First-principles data

| formula | case | method | remark | E_f [eV] |
|---|---|---|---|---|
| Hf2S3Te | neutral vacancy on the sulfur sublattice (site 1 of 3) in a sheet, 36-atom host supercell, chemical potentials taken from the elemental phases | BEEF-vdW | doubtful: it includes the strain energy of another functional's geometry | 3.7 |